Simulation summary

crystal & space group & case & theory & remark & result \\
\hline
bare C54-phase TiSi2(001) & - & reaction RuCpEt(CO)2 → Ru(C5H5)(CO)2* + Et* (RuCpEt(CO)2 = dicarbonyl(cyclopentadienyl)(ethyl)ruthenium), supercell area 1.57 nm², p_gas = 10 Pa & transition-state theory on optB88-vdW//r2SCAN+rVV10 & r2SCAN+rVV10 missed its lab check on sticking probabilities; a higher saddle may lie on the way; includes a rearrangement of the surface; other bonds change too; the adsorbed molecule has a nearly broken bond; the slab has a lower form; with estimated vibrations & log10 of the net turnover frequency in s⁻¹ at 150 °C, neglecting competing reactions 0.0; log10 of the net turnover frequency in s⁻¹ at 250 °C, neglecting competing reactions 2.4; log10 of the net turnover frequency in s⁻¹ at 350 °C, neglecting competing reactions 3.8; log10 of the net turnover frequency in s⁻¹ at 450 °C, neglecting competing reactions 3.4 \\
bare W(110) & - & reaction [C5H7O2]* + Mo(C6H6)2 → [C5H7O2]Mo(C6H6)* + C6H6 at a full inhibitor layer of acetylacetone (enol) (bound by Hacac → C5H7O2* + ½ H2; 2.7 per nm²), 1.48 nm² cell & optB88-vdW//r2SCAN+rVV10 & not checked against measurements; a spectator ligand has slipped on or left its metal; a structure isn't fully relaxed & net reaction energy with reactants and products at infinite separation -0.12 eV \\
Zn and Si co-doped wurtzite AlN (8.33% and 8.33% of cation sites, respectively) & - & (0001) film, equibiaxial strain -2%, one SQS realization, cell contents Al40Zn4Si4N48 & r2SCAN+rVV10 & not checked against measurements & static dielectric constant perpendicular to c at fixed strain 7.82; static dielectric constant along c at fixed strain 9.20 \\
AlH3F adsorbed on Al-terminated Al3Ti(110) & - & - & rev-vdW-DF2 & some starts fell apart, so it may be short-lived & largest Al-H bond length inside the adsorbate 1.89 Å \\
InGaZnO4 in the amorphous state & - & In atom (with a share of the trapped electrons; neighbours O at 2.18, 2.24 and 2.40 Å; nearest metal Ga at 2.77 Å; 2.56 Å from the defect) at an O vacancy holding one H (charge -1; as H on metal; the missing O was bonded to 1 In, 1 Ga and 1 Zn; nearest metals Ga at 1.8 Å, Zn at 2.1 Å, In at 2.6 Å, Zn at 2.7 Å and Zn at 3.3 Å) & DFT-r2SCAN & not checked against measurements; a learned potential made the glass; it may ionize in a larger cell; metals trap two of the electrons, and in HSE06 such forms are almost never as stable as charge +1; includes a lasting rearrangement of the glass; without the cell's charged background, about 0.2 eV higher per unit of positive charge; with the core hole its sign may differ & initial-state chemical shift of the In 1s binding energy from its mean in the defect-free film 0.43 eV; In 1s binding energy shift in the initial-state approximation, relative to the same atom without the defect 0.36 eV \\
low-cristobalite SiO2(101) with 4.9 single silanol groups per square nanometre & - & reaction Mg-O-H* + HfCl4 → Mg-O-HfCl3* + HCl (next cycle's ligand exchange; following O-H* + MgCp2 → O-Mg(C5H5)* + CpH and then O-Mg(C5H5)* + H2O → O-Mg(OH)* + CpH; the grafted Mg is bonded to two O and one OH of the surface), 1.63 nm² supercell & rev-vdW-DF2//r2SCAN+rVV10 & r2SCAN+rVV10 missed its lab check on barriers; other bonds change too; the reference surface relaxed to a lower form & surface reaction barrier from the adsorbed reactant, E_act 1.60 eV; E_TS − E(separated reactants) -0.23 eV; reverse reaction barrier relative to the adsorbed product state 0.28 eV; effective energy barrier including the desorption step (largest climb from any state to any later state) 1.78 eV \\
3C-silicon carbide & F-43m & Cd atom occupying a C lattice site (Cd_C), q = +4, n_def = 1 × 10²⁰ cm⁻³, no scattering by free carriers & r2SCAN + T-matrix and Boltzmann transport & this method missed its lab check on dopants that give free carriers; the defect's scattering is probably a little low & mean defect scattering rate of 2 THz phonons 14 ns⁻¹; mean defect scattering rate of 3 THz phonons 5.4 ns⁻¹; mean defect scattering rate of 4 THz phonons 10 ns⁻¹; mean defect scattering rate of 6 THz phonons 39 ns⁻¹; mean defect scattering rate of 8 THz phonons 150 ns⁻¹; mean defect scattering rate of 12 THz phonons 150 ns⁻¹ \\
P42/nmc-phase ZrO2 whose cation sites are 3.12% Mg and whose O sites are 1.56% vacant, the vacancies compensating the dopant & - & lattice-matched to the polar phase's (111) plane under -1% biaxial strain, own minimum-energy orientation, cation disorder from a single Zr31MgO63 SQS & DFT-r2SCAN & not checked against measurements & mean electronic dielectric constant 5.00 \\